Zn₃Pd₂Ce (P6/mmm, hexagonal); PBEsol; ΔHf -0.53 eV/atom
PbCd2Se2Te (Immm); PBEsol; ΔHf -0.39 eV/atom
Co₄Cu₅Pt (P3m1, trigonal); GAM (remark: doubtful: it includes the strain energy of another functional's geometry); ΔHf 0.12 eV/atom
Hf3SSe3Te2 (P3m1); r2SCAN+rVV10; ΔHf -1.40 eV/atom
Pt2Co2GeSi3 (Pm); LDA; ΔHf -0.67 eV/atom
TaMo₂TiO₈ (P6̄m2, hexagonal); r2SCAN+rVV10; ΔHf -2.35 eV/atom
Cd₃S₂Te (Immm, orthorhombic); TPSS (remark: doubtful: it includes the strain energy of another functional's geometry); ΔHf -0.41 eV/atom
TlAg₂BaSe₄ (I4̄2m, tetragonal); HSE06; ΔHf -0.71 eV/atom
ordered Cs₀.₅K₀.₅CdAs (P3m1, trigonal); PET-OMat-S+D3(BJ) (machine-learned potential); ΔHf -0.28 eV/atom
ordered In₀.₂Ga₀.₄Al₀.₄P (I4̄m2, tetragonal); LDA (remark: doubtful: it includes the strain energy of another functional's geometry); ΔHf -0.43 eV/atom
LiGaS₂ (lithium gallium sulfide) (I4̄2d, tetragonal); PBEsol; ΔHf -1.04 eV/atom
Hg3ZnSe2Te2 (Pmm2); PET-OMAD-S (machine-learned potential); ΔHf -0.24 eV/atom
In₆AuCuPd₈ (I4/mmm, tetragonal); SOGGA (remark: doubtful: it includes the strain energy of another functional's geometry); ΔHf -0.44 eV/atom
Sc₂SnTe₄ (I4̄m2, tetragonal); rev-vdW-DF2; ΔHf -0.86 eV/atom
MgTl2HfTe4 (P42/mcm); vdW-DF2; ΔHf -0.59 eV/atom
SrPd2In (R-3m); SevenNet-l3i5 (machine-learned potential); ΔHf -0.65 eV/atom
KAc2OsSe6 (Fm-3m); HSE06 (remark: doubtful: it includes the strain energy of another functional's geometry); ΔHf -0.91 eV/atom
Au2AgCu2Zn2 (C2/m); PET-OMAD-S (machine-learned potential); ΔHf -0.10 eV/atom
ZnCu₆O₈ (Fm3̄m, cubic); PBEsol; ΔHf -0.72 eV/atom
ordered YSc₀.₅In₀.₅N₂ (Cmmm, orthorhombic); HSE06; ΔHf -1.37 eV/atom
RuMnGe (P6₃/mmc, hexagonal); LDA; ΔHf -0.07 eV/atom
C₁₂H₁₂Br₂Cl₂CuN₂ (P1̄, triclinic); r2SCAN+D4 (remark: doubtful: it includes the strain energy of another functional's geometry); ΔHf -0.17 eV/atom
AuRuF₆ (R3̄m, rhombohedral); r²SCAN; ΔHf -1.57 eV/atom
AlCuAgCo (Pmmm, orthorhombic); RPA@r2SCAN (remark: doubtful: a missing or small moment may come from starting with too little spin, or none); ΔHf 0.00 eV/atom
PdNbTaSe₆ (Cm, monoclinic); HSE06 (remark: doubtful: it includes the strain energy of another functional's geometry); ΔHf -0.82 eV/atom
InLi₂BS₄ (Ama2, orthorhombic); PET-MAD-S 1.6 (machine-learned potential); ΔHf -0.99 eV/atom
Pd5Al (Pmmn); BLYP (remark: doubtful: it includes the strain energy of another functional's geometry); ΔHf -0.39 eV/atom
Hg₃BeS₂Te₂ (R3m, rhombohedral); optB88-vdW; ΔHf -0.22 eV/atom
RuW (Pmma, orthorhombic); HSE06; ΔHf 0.10 eV/atom
ScVO₃ (P6₃/mmc, hexagonal); LDA (remark: doubtful: it includes the strain energy of another functional's geometry); ΔHf -2.92 eV/atom
TaLaPb₂O₆ (C2/m, monoclinic); HSE06; ΔHf -2.38 eV/atom
CCl₃F₃Si (C2/m, monoclinic); r²SCAN (remark: doubtful: it includes the strain energy of another functional's geometry); ΔHf -1.54 eV/atom